DFT results

## monoclinic strontium sulfite (space group #11)
PBEsol results
mean distance from the Sr site to its 9 nearest neighbours: 2.682 Å